According to r2SCAN+rVV10, C10H11N3O2S (Cc) has a principal component of the electric field gradient at the sulfur site of -25.2 ×10²¹ V/m², a S quadrupolar asymmetry parameter ηQ of 0.64, a magnitude of e²qQ/h at the S site of 42.2 MHz and a highest-frequency S NQR line of 22.5 MHz.

According to r2SCAN, the Ba-Sr-Ca compound BaSr₂Ca₆ (P4₂/mnm) has a principal component of the electric field gradient at the barium site of -2.50 ×10²¹ V/m², a Ba quadrupolar asymmetry parameter ηQ of 0.41, a magnitude of e²qQ/h at the Ba site of 14.3 MHz, a highest-frequency Ba NQR line of 7.33 MHz, a principal component of the electric field gradient at the strontium site of -0.95 ×10²¹ V/m² and a Sr quadrupolar asymmetry parameter ηQ of 0.28.